Formula & Case & Theory & Remark & Result \\
\hline
a-HfO2 (6.7 OH/nm²) & full inhibitor layer of butylsilane (bound by SiH3(nBu) + H* → SiC4H11* + H2), inhibitor coverage 4.2 nm⁻² (molecules), 1.19 nm² cell & r2SCAN+rVV10 & one patch of a glass that a learned potential made; this layer may not form & mean d(Si-O) of the bonds to the surface 1.65 Å; average Bader partial charge of the largest surface-bound fragment of a molecule 0.83 e; μ_cell(inhibited) − μ_cell(uninhibited), positive for the positive end outward -0.13 e Å \\
w-CoO(0001) with a bridging OH density of 5.7 × 10¹⁴ cm⁻² (Co native oxide model) & full inhibitor layer of trimethoxy(propyl)silane (bound by Si(nPr)(OMe)3 + H* → SiC5H13O2* + CH4O), inhibitor coverage 2.8 nm⁻² (molecules), 1.40 nm² cell & r2SCAN+rVV10 & - & mean d(Si-O) of the bonds to the surface 1.58 Å; mean d(O-Co) of the bonds to the surface 2.07 Å; average Bader partial charge of the largest surface-bound fragment of a molecule 0.82 e; μ_cell(inhibited) − μ_cell(uninhibited), positive for the positive end outward 0.56 e Å \\
a-Al2O3 (7.2 OH/nm²) & full inhibitor layer of trimethoxy(phenyl)silane (bound by SiPh(OMe)3 + H* → SiC8H11O2* + CH4O), inhibitor coverage 1.8 nm⁻² (molecules), 1.11 nm² cell & r2SCAN+rVV10 & one patch of a glass that a learned potential made; sensitive to the site; the full layer is bonded otherwise than a lone molecule; the slab has a lower form & mean d(Si-O) of the bonds to the surface 1.59 Å; average Bader partial charge of the largest surface-bound fragment of a molecule 0.83 e; μ_cell(inhibited) − μ_cell(uninhibited), positive for the positive end outward -0.03 e Å \\